Simulation summary

Compound	Symmetry	System	Theory	Bulk modulus K [GPa]
GaInSeTe	P4/mmm, tetragonal	-	PET-OMAD-S (machine-learned potential)	52
ordered W₀.₅Mo₀.₅Co₃	P6̄m2, hexagonal	-	MACE-MPA-0 (machine-learned potential)	260
ZrVCN	R3m, rhombohedral	-	SevenNet-0 (machine-learned potential)	239
ordered AlAs₀.₅Sb₀.₅	P4̄m2, tetragonal	on the lattice of Ga2AsSb	DFT (PBE)	57